At the PBEsol on r2SCAN+rVV10 geometries level, an Y_Hf–V_O pair at the 180° domain wall lying in the (010) plane of the polar o-phase (Pca2₁) of Hf0.5Zr0.5O2 (X_2^- mode changes sign across the DW, polar layers unshifted (locally Pbca), [001] layered cation ordering, q = +1, pair at (0, 0, 0) and (-0.25, -0.25, 0.25) in the nonpolar reference cell, O_3c site, 1 pair/53 Å² of DW, DW motion by O shifts across the cation plane) (remark: not checked against measurements) shows an intrinsic domain-wall motion barrier (no defect) for the same wall area of 0.729 eV.

According to HSE06 on r2SCAN+rVV10 geometries, O substituting for N at the 180° domain wall on (11-20) in wurtzite AlN (armchair IDB, q = +1, 1 defect per 107 Å² of wall, rigid planar wall motion) (remark: not checked against measurements) has an intrinsic domain-wall motion barrier (no defect) for the same wall area of 2.017 eV.

According to LDA on r2SCAN+rVV10 geometries, Si in place of Hf at the 180° domain wall on (100) in polar orthorhombic (Pca21) Hf0.5Zr0.5O2 (with the tetragonal pattern kept and the polar layers in register, cations ordered in planes that alternate along c, charge 0, defect at (0, 0, 0) of the non-polar parent's cell, one defect per 51 Å² of wall, wall moving with oxygen staying in its cation tetrahedron) (remark: not checked against measurements; depends on the cell's width) has an intrinsic domain-wall motion barrier (no defect) for the same wall area of 0.293 eV.

At the r2SCAN+rVV10 level, an Al_Hf–V_O pair at the 180° domain wall lying in the (010) plane of the polar o-phase (Pca2₁) of Hf0.5Zr0.5O2 (wall migration path with O inside its original cation tetrahedron, cation layers stacked alternately along c, same tetragonal pattern and aligned polar layers across the wall, defect (q = +1) on nonpolar parent sites (0, 0, 0) and (0.25, -0.25, 0.25), O site of coordination number 3, one defect for every 53 Å² of wall) (remark: not checked against measurements) shows an intrinsic domain-wall motion barrier (no defect) for the same wall area of 0.141 eV.

At the PBEsol on r2SCAN+rVV10 geometries level, a Ga vacancy at the 180° domain wall on (21-30) in wurtzite GaN (IDB* with kinks 2.5 u.c. apart, migration step = shift of the existing kinks, q = -3, A_wall = 87 Å² per defect) (remark: not checked against measurements) shows an intrinsic domain-wall motion barrier (no defect) for the same wall area of 1.095 eV.

At the HSE06 on r2SCAN+rVV10 geometries level, La_Hf at the 180° domain wall on (010) in polar orthorhombic Hf0.5Zr0.5O2 (space group Pca2_1) (with the tetragonal pattern reversed and the polar layers in register, which is locally Pbca, cations ordered in planes that alternate along c, at +1% biaxial strain across the polar axis, charge -1, defect at (0, 0, 0) of the non-polar parent's cell, one defect per 53 Å² of wall, wall moving with oxygen crossing the cation plane) (remark: not checked against measurements) shows an intrinsic domain-wall motion barrier (no defect) for the same wall area of 0.897 eV.

According to r2SCAN+rVV10, wurtzite AlN with Sc on an Al site and O on an N site, paired, at the 180° domain wall on (11-20) (armchair IDB, q = +1, defect sites (0.333, 0.667, 0) and (0.333, 0.667, -0.5) in the nonpolar reference cell, 1 complex per 107 Å² of boundary, IDB constrained to migrate as a flat plane) (remark: not checked against measurements) has an intrinsic domain-wall motion barrier (no defect) for the same wall area of 2.042 eV.

According to LDA on r2SCAN+rVV10 geometries, O-bound H⁺ at the 180° DW on (010) in o-ZrO2 (Pca2_1) (tetragonal order retained and polar layers in registry across the DW, defect charge +1, site (0.25, 0.25, 0.25) of the nonpolar reference cell, O site coordination 4, 1 defect/54 Å² of DW, DW propagation by intra-tetrahedral O displacement) (remark: not checked against measurements) has an intrinsic domain-wall motion barrier (no defect) for the same wall area of 0.174 eV.

According to LDA on r2SCAN+rVV10 geometries, iron substituted for lithium at the 180° domain wall on the (11-20) plane of LiNbO3 (space group R3c) (Y wall, defect charge +2 e, site (0.25, 0.25, 0.25) of the paraelectric rhombohedral parent cell, A_wall = 82 Å² per defect) (remark: not checked against measurements) has an intrinsic domain-wall motion barrier (no defect) for the same wall area of 0.142 eV.

According to r2SCAN on r2SCAN+rVV10 geometries, an O vacancy at the 180° domain wall on (010) in polar orthorhombic (Pca2₁) HfO2 (tetragonal order retained and polar layers in registry across the DW, defect charge +2, site (0.25, 0.25, 0.25) of the nonpolar reference cell, O site coordination 4, 1 defect/53 Å² of DW, DW propagation by intra-tetrahedral O displacement) (remark: not checked against measurements) has an intrinsic domain-wall motion barrier (no defect) for the same wall area of 0.282 eV.

According to HSE06 on r2SCAN+rVV10 geometries, Y_Hf at the 180° domain wall on (100) in polar orthorhombic HfO2 (space group Pca2_1) (with the tetragonal pattern reversed and the polar layers in register, charge -1, defect at (0, 0, 0) of the non-polar parent's cell, one defect per 51 Å² of wall, wall moving with oxygen crossing the cation plane) (remark: not checked against measurements) has an intrinsic domain-wall motion barrier (no defect) for the same wall area of 0.097 eV.

According to HSE06 on r2SCAN+rVV10 geometries, Mg_Hf at the 180° domain wall on (010) in polar orthorhombic Hf0.5Zr0.5O2 (space group Pca2_1) (Pbca-like DW, reversed tetragonal mode, in-register polar layers, c-layered cations, q = -2, defect at nonpolar parent position (0, 0, 0), A_DW = 53 Å² per defect, DW motion via the through-cation-plane O path) (remark: not checked against measurements) has an intrinsic domain-wall motion barrier (no defect) for the same wall area of 0.849 eV.

According to LDA on r2SCAN+rVV10 geometries, Si in place of Hf at the 180° domain wall on (100) in polar orthorhombic (Pca21) HfO2 (with the tetragonal pattern kept and the polar layers in register, charge 0, defect at (0, 0, 0) of the non-polar parent's cell, one defect per 51 Å² of wall, wall moving with oxygen staying in its cation tetrahedron) (remark: not checked against measurements; depends on the cell's width) has an intrinsic domain-wall motion barrier (no defect) for the same wall area of 0.316 eV.

At the PBEsol on r2SCAN+rVV10 geometries level, Y in place of Zr at the 180° domain wall on (100) in polar orthorhombic (Pca21) ZrO2 (with the tetragonal pattern reversed and the polar layers in register, charge -1, defect at (0, 0, 0) of the non-polar parent's cell, one defect per 51 Å² of wall, wall moving with oxygen crossing the cation plane) (remark: not checked against measurements) shows an intrinsic domain-wall motion barrier (no defect) for the same wall area of 0.086 eV.

At the r2SCAN on r2SCAN+rVV10 geometries level, La in place of Hf paired with a vacancy of O at the 180° domain wall on (010) in polar orthorhombic (Pca21) HfO2 (with the tetragonal pattern reversed and the polar layers in register, which is locally Pbca, charge +1, defect at (0, 0, 0) and (0.25, -0.25, -0.25) of the non-polar parent's cell, 3-fold O site, one defect per 53 Å² of wall, wall moving with oxygen staying in its cation tetrahedron) (remark: not checked against measurements) shows an intrinsic domain-wall motion barrier (no defect) for the same wall area of 2.063 eV.

According to r2SCAN+rVV10, Si substituting for Al at the 180° domain wall on (21-30) in wurtzite AlN (inversion domain boundary (IDB*) stepping via migration of its kinks, kink spacing 2½ cells, -2% biaxial strain normal to the polar axis, q = +1, 81 Å² of wall per defect) (remark: not checked against measurements) has an intrinsic domain-wall motion barrier (no defect) for the same wall area of 1.251 eV.

At the r2SCAN+rVV10 level, Ba_Hf at the 180° domain wall on (010) in polar orthorhombic Hf0.5Zr0.5O2 (space group Pca2_1) (Pbca-like DW, reversed tetragonal mode, in-register polar layers, c-layered cations, q = -2, defect at nonpolar parent position (0, 0, 0), A_DW = 53 Å² per defect, DW motion via the through-cation-plane O path) (remark: not checked against measurements) shows an intrinsic domain-wall motion barrier (no defect) for the same wall area of 0.743 eV.

According to PBEsol on r2SCAN+rVV10 geometries, a N vacancy at the 180° domain wall on (10-10) in wurtzite AlN (zigzag inversion domain boundary IDB*, -2% biaxial strain in the basal plane, charge state +1, one defect per 92 Å² of wall area, wall kept planar as it moves) (remark: not checked against measurements) has an intrinsic domain-wall motion barrier (no defect) for the same wall area of 3.561 eV.

According to r2SCAN on r2SCAN+rVV10 geometries, Mg substituting for Al at the 180° domain wall on (11-20) in wurtzite AlN (armchair IDB, q = -1, 1 defect per 107 Å² of wall, rigid planar wall motion) (remark: not checked against measurements) has an intrinsic domain-wall motion barrier (no defect) for the same wall area of 2.048 eV.

At the PBEsol on r2SCAN+rVV10 geometries level, Ta substituting for Al at the 180° domain wall on (10-10) in wurtzite AlN (IDB*-type inversion domain wall (zigzag), defect in the +2 charge state, areal defect density 1/93 Å⁻², flat-wall migration) (remark: not checked against measurements) shows an intrinsic domain-wall motion barrier (no defect) for the same wall area of 2.868 eV.

At the r2SCAN+rVV10 level, Hf in place of Zr at the 180° domain wall on (100) in polar orthorhombic (Pca21) ZrO2 (with the tetragonal pattern kept and the polar layers in register, charge 0, defect at (0, 0, 0) of the non-polar parent's cell, one defect per 51 Å² of wall, wall moving with oxygen staying in its cation tetrahedron) (remark: not checked against measurements; depends on the cell's width) shows an intrinsic domain-wall motion barrier (no defect) for the same wall area of 0.171 eV.

According to r2SCAN on r2SCAN+rVV10 geometries, O-bound H⁺ at the 180° DW on (010) in o-HfO2 (Pca2_1) (tetragonal order retained and polar layers in registry across the DW, defect charge +1, site (0.25, 0.75, 0.25) of the nonpolar reference cell, O site coordination 3, 1 defect/53 Å² of DW, DW propagation by intra-tetrahedral O displacement) (remark: not checked against measurements) has an intrinsic domain-wall motion barrier (no defect) for the same wall area of 0.282 eV.

At the HSE06 on r2SCAN+rVV10 geometries level, a proton bound to O at the 180° domain wall on (11-20) in R3c LiNbO3 (Y wall, defect charge +1 e, site (0.625, 0.875, 0.25) of the paraelectric rhombohedral parent cell, A_wall = 82 Å² per defect) (remark: not checked against measurements) shows an intrinsic domain-wall motion barrier (no defect) for the same wall area of 0.219 eV.

According to r2SCAN on r2SCAN+rVV10 geometries, Gd_Hf at the 180° domain wall on (100) in polar orthorhombic HfO2 (space group Pca2_1) (no sign change of the tetragonal X_2⁻ mode, polar layers in register, net charge -1, defect at fractional position (0.5, 0, 0.5) of the nonpolar parent, wall area 51 Å² per defect, wall migration by the shift-inside path (O stays in its cation tetrahedron)) (remark: not checked against measurements; depends on the cell's width) has an intrinsic domain-wall motion barrier (no defect) for the same wall area of 0.321 eV.